DFT results

At the DFT-r2SCAN level, Rh2ZnIn (P4/mmm, No. 123) shows an electrons per atom (filled shells, Rh 4d) of 8.6, a band centre from the Fermi level (filled shells, Rh 4d) of -2.12 eV, an electrons per atom (filled shells, Zn 3d) of 10, a band centre from the Fermi level (filled shells, Zn 3d) of -6.88 eV, an electrons per atom (filled shells, In 5s) of 1.0 and a band centre from the Fermi level (filled shells, In 5s) of -6.66 eV.

According to DFT-r2SCAN, Heusler ScPt2Sn has an electrons per atom (filled shells, Sc 3d) of 1.8, a band centre from the Fermi level (filled shells, Sc 3d) of -3.12 eV, an electrons per atom (filled shells, Pt 5d) of 9.1, a band centre from the Fermi level (filled shells, Pt 5d) of -3.63 eV, an electrons per atom (filled shells, Sn 5s) of 1.4 and a band centre from the Fermi level (filled shells, Sn 5s) of -8.55 eV.

According to r2SCAN+rVV10, C11H13ClF3N3O4S3 (Cc) has an electrons per atom (filled shells, F 2p) of 5.2 and a band centre from the valence band top (filled shells, F 2p) of -6.25 eV.

According to r2SCAN+rVV10, NiPt2Te6 (C2/m, No. 12) has an electrons per atom (filled shells, Ni 3d) of 8.8, a band centre from the Fermi level (filled shells, Ni 3d) of -2.69 eV, an electrons per atom (filled shells, Pt 5d) of 8.8, a band centre from the Fermi level (filled shells, Pt 5d) of -4.29 eV, an electrons per atom (filled shells, Te 5s) of 1.9 and a band centre from the Fermi level (filled shells, Te 5s) of -11.78 eV.

At the DFT-r2SCAN level, Ba6IrPdAu2 (R3) shows an electrons per atom (filled shells, Au 5d) of 9.9 and a band centre from the Fermi level (filled shells, Au 5d) of -4.69 eV.

According to DFT-r2SCAN, Ca3Au8Si3 (C2/m, No. 12) has an electrons per atom (filled shells, Au 5d) of 9.7, a band centre from the Fermi level (filled shells, Au 5d) of -5.04 eV, an electrons per atom (filled shells, Si 3p) of 3.3 and a band centre from the Fermi level (filled shells, Si 3p) of -3.92 eV.

According to DFT-r2SCAN, Sc2Zr3TaN6 (C2/m) has an electrons per atom (filled shells, Sc 3d) of 1.5, a band centre from the Fermi level (filled shells, Sc 3d) of -4.37 eV, an electrons per atom (filled shells, Zr 4d) of 2.4, a band centre from the Fermi level (filled shells, Zr 4d) of -4.32 eV, an electrons per atom (filled shells, Ta 5d) of 3.2 and a band centre from the Fermi level (filled shells, Ta 5d) of -4.43 eV.

According to r2SCAN+rVV10, C20H24CdCl2N8 (P-1, No. 2) has an electrons per atom (filled shells, H 1s) of 0.6, a band centre from the valence band top (filled shells, H 1s) of -6.72 eV, an electrons per atom (filled shells, Cl 3p) of 5.7 and a band centre from the valence band top (filled shells, Cl 3p) of -1.93 eV.

At the DFT-r2SCAN level, NaSn2F5 (P42/nbc, No. 133) shows an electrons per atom (filled shells, Sn 5s) of 1.7, a band centre from the valence band top (filled shells, Sn 5s) of -3.13 eV, an electrons per atom (filled shells, Sn 5p) of 0.9, a band centre from the valence band top (filled shells, Sn 5p) of -3.02 eV, an electrons per atom (filled shells, F 2p) of 5.6 and a band centre from the valence band top (filled shells, F 2p) of -3.83 eV.

At the DFT-r2SCAN level, Sc6Rh2Ag (Immm, No. 71) shows an electrons per atom (filled shells, Sc 3d) of 1.8, a band centre from the Fermi level (filled shells, Sc 3d) of -1.55 eV, an electrons per atom (filled shells, Rh 4d) of 8.5, a band centre from the Fermi level (filled shells, Rh 4d) of -3.01 eV, an electrons per atom (filled shells, Ag 4d) of 9.7 and a band centre from the Fermi level (filled shells, Ag 4d) of -5.20 eV.

According to r2SCAN+rVV10, AcBrClF (R3m, No. 160) has an electrons per atom (filled shells, Ac 6d) of 1.0, a band centre from the valence band top (filled shells, Ac 6d) of -2.45 eV, an electrons per atom (filled shells, Ac 5f) of 0.4, a band centre from the valence band top (filled shells, Ac 5f) of -2.10 eV, an electrons per atom (filled shells, Br 4p) of 5.3 and a band centre from the valence band top (filled shells, Br 4p) of -0.76 eV.

At the DFT-r2SCAN level, Sc3ZrCu8 (P3m1) shows an electrons per atom (filled shells, Sc 3d) of 1.9, a band centre from the Fermi level (filled shells, Sc 3d) of -2.03 eV, an electrons per atom (filled shells, Zr 4d) of 3.4, a band centre from the Fermi level (filled shells, Zr 4d) of -2.07 eV, an electrons per atom (filled shells, Cu 3d) of 9.7 and a band centre from the Fermi level (filled shells, Cu 3d) of -3.31 eV.

At the r2SCAN+rVV10 level, TlPuGeS3 (P21/m, No. 11) shows an electrons per atom (filled shells, Ge 4s) of 1.6, a band centre from the valence band top (filled shells, Ge 4s) of -7.63 eV, an electrons per atom (filled shells, Ge 4p) of 2.1, an electrons per atom (filled shells, S 3p) of 4.5 and a band centre from the valence band top (filled shells, S 3p) of -3.15 eV.

At the DFT-r2SCAN level, Bi2ZnO4 (C2/m, No. 12) shows an electrons per atom (filled shells, Bi 6s) of 1.7, a band centre from the valence band top (filled shells, Bi 6s) of -8.62 eV, an electrons per atom (filled shells, Bi 6p) of 1.5, a band centre from the valence band top (filled shells, Bi 6p) of -3.60 eV, an electrons per atom (filled shells, Zn 3d) of 9.9 and a band centre from the valence band top (filled shells, Zn 3d) of -4.92 eV.

According to DFT-r2SCAN, Ti10Ga6N (P-31m) has an electrons per atom (filled shells, Ti 3d) of 2.8, a band centre from the Fermi level (filled shells, Ti 3d) of -1.44 eV, an electrons per atom (filled shells, Ga 4s) of 1.2, a band centre from the Fermi level (filled shells, Ga 4s) of -6.55 eV, an electrons per atom (filled shells, Ga 4p) of 2.6 and a band centre from the Fermi level (filled shells, Ga 4p) of -2.19 eV.

According to r2SCAN+rVV10, silver bismuth telluride (AgBiTe2) (R-3m, No. 166) has an electrons per atom (filled shells, Ag 4d) of 9.9, a band centre from the Fermi level (filled shells, Ag 4d) of -4.24 eV, an electrons per atom (filled shells, Bi 6s) of 2.0, a band centre from the Fermi level (filled shells, Bi 6s) of -11.07 eV, an electrons per atom (filled shells, Bi 6p) of 2.6 and an electrons per atom (filled shells, Te 5s) of 1.9.